First-principles data

Crystal & Symmetry & Case & Functional & Remark & Result \\
\hline
zinc-blende GaAs & F-43m & Si incorporated on the Ga sublattice (Si_{Ga}), q = +1 & r2SCAN & - & on-site IFC of Si (isotropic) 12.1 eV/Å² \\
SiH3⁻ + Sb(SiH3) fragmentation channel in DEA to gaseous Sb(SiH3)2 & - & - & CCSD(T)//ωB97X-D3(BJ) & not checked against measurements & 0 K thermochemical limit for the reaction 0.90 eV \\